DFT results

tetragonal scheelite BiVO$_{4}$, uniaxially strained by +2% along [001]
functional: DFT (r2SCAN)
energy relative to the unstrained cell: 1.906 meV/atom
uniaxial stress, positive in tension: 2.378 GPa

ordered PbSe$_{0.8}$Te$_{0.2}$ (C2/m, no. 12), uniaxially strained by +1.5% along [001]
functional: DFT (r2SCAN)
energy relative to the unstrained cell: 0.987 meV/atom
uniaxial stress, positive in tension: 0.700 GPa

Hf$_{2}$Pd$_{3}$Ag (P4mm, no. 99), +1% [001] uniaxial strain, lateral dimensions fixed
functional: PET-OMat-S (machine-learned potential)
energy relative to the unstrained cell: 1.218 meV/atom
uniaxial stress, positive in tension: 2.174 GPa

K$_{2}$TlVSe$_{4}$ (I-42m, no. 121), uniaxially strained by +2% along [001]
functional: DFT (r2SCAN)
energy relative to the unstrained cell: 1.853 meV/atom
uniaxial stress, positive in tension: 0.950 GPa